Simulation summary

| crystal | space group | method | diffusion Monte Carlo correction to the cohesive energy [eV atom⁻¹] |
|---|---|---|---|
| K₃NaP₂O₆F₂ | #164 | diffusion Monte Carlo on cohesion (with LDA's fixed nodes, against r2SCAN) | -0.03 |
| Li₂Ca₄Si₄O₁₃ | #2 | diffusion Monte Carlo on cohesion (with LDA's fixed nodes, against r2SCAN) | 0.01 |